Simulation summary

When dicarbonyl(cyclopentadienyl)cobalt adsorbed on a full inhibitor layer of butanethiol (bound by BuSH → C4H9S* + ½ H2; 5.7 per nm²) on bare Ru(0001) slab (1.57 nm² cell) is calculated with transition-state theory on optB88-vdW//r²SCAN+rVV10 (remark: not checked against measurements; with estimated vibrations), the common logarithm of k_des in s⁻¹ for the molecularly adsorbed species leaving intact at 150 °C is 12.3. We ran r²SCAN-D4/SMD//B3LYP-D4 with no outer waters and a literature proton hydration energy on the aqueous half-reaction [Cu(C4H4NO2)(H2O)4]⁺ + e⁻ ⇌ [Cu(C4H4NO2)(H2O)] + 3 H2O (ligand, in any protonation state: succinimidate) (remark: the same calculation in ωB97M-V/SMD missed its lab check; the method's mean absolute error on like measurements is 0.26 V) and found that its standard redox potential (vs. SHE) is 0.19 V. We ran PBEsol on rutile TiO₂ ((101) film at -3% biaxial strain, space group P21/c, the ideal rutile cell's axes, single domain at 0 K and fixed strain) (remark: the same calculation in r2SCAN+rVV10 missed its lab check; undoped rutile TiO2 comes out much too soft) and found that its static relative permittivity εr (lowest principal value) is 156, its median eigenvalue of the static permittivity tensor εs is 199 and its largest eigenvalue of the static dielectric tensor is 540. We ran transition-state theory on rev-vdW-DF2//r²SCAN+rVV10 on the reaction PH3 → PH2* + H* (opening one of the surface's Si-Si bonds) on H/Si(110) (1 H on each first-layer Si) (1.25 nm² cell, gas at 10 Pa) (remark: this method missed its lab check on sticking probabilities) and found that its Arrhenius activation energy of the surface reaction starting from the adsorbed state at 250 °C is 1.77 eV, its log10 of the first-order rate constant for reaction of the adsorbed species, in s⁻¹, at 250 °C is -6.1, its log10 of the rate constant of the reverse reaction in s⁻¹ at 250 °C is -0.6 and its log10 of the site-normalised forward rate (s⁻¹) at 250 °C, reverse step neglected is -14.5.